First-principles data

formula & system & method & remark & quadrupole coupling C_Q of ¹⁷O [MHz] \\
\hline
non-crystalline Ga₂O₃ & O atom (bonded to 3 Ga; 2.74 Å from the defect) at interstitial H (charge -1; as H on metal; nearest metals Ga at 1.6 Å, Ga at 1.9 Å, Ga at 2.8 Å, Ga at 2.9 Å and Ga at 2.9 Å) & LAK on r2SCAN geometries & such values missed their lab check; a learned potential made the glass; usually not the lowest form at this charge & 4.63 \\